DFT results

Compound, System, Functional, Remark, Result
"perovskite CaTiO₃:Bi,Sc (4 Bi_Ca + 4 Sc_Ti per 8 f.u.)", "one quasi-random cell, stress-free, space group Cc, pseudocubic axes a ≤ b ≤ c, single domain at 0 K and fixed strain", DFT (PBEsol), "the same calculation in r2SCAN+rVV10 missed its lab check; the perovskite cell's tilts and polarity may come from its cation order; the cell is polar, so this may be a frozen ferroelectric's response; r2SCAN+rVV10 overestimates undoped CaTiO3's permittivity", avg. static dielectric constant κ 44.4; static εr (E ∥ a) 41.9; b-axis static k value 41.9; static εr along c 49.4
tetragonal (P42/nmc) ZrO2 with S on 1.56% of the anion sites, "stress-free, Zr32O63S cell", DFT-LDA, the same calculation in r2SCAN+rVV10 missed its lab check; functionals disagree widely, "average clamped static dielectric constant 45.5; lowest principal static dielectric constant at constant strain 20.9; intermediate principal low-frequency dielectric constant at constant strain, ionic plus electronic 54.1; maximum principal value of the clamped static dielectric tensor (constant strain) 61.6"
polar o-Hf₀.₅Zr₀.₅O₂ co-doped on the cation sublattice with Mg (6.25%) and Nb (12.5%), "stress-free, one quasi-random Hf13Zr13Nb4Mg2O64 cell", DFT-LDA, -, "average clamped static dielectric constant 24.4; static dielectric constant for E ∥ a (long axis), clamped cell 21.6; clamped static relative permittivity along b 26.7; εc at fixed strain (static, polar axis) 24.9"
polar orthorhombic (Pca21) ZrO2 with Eu on 12.5% of the cation sites and compensating vacancies on 3.12% of the O sites, "stress-free, one quasi-random Zr28Eu4O62 cell", r2SCAN meta-GGA, a more distorted form of the stress-free polar phase is lower, "average clamped static dielectric constant 27.3; static dielectric constant for E ∥ a (long axis), clamped cell 21.5; clamped static relative permittivity along b 27.4; εc at fixed strain (static, polar axis) 33.2"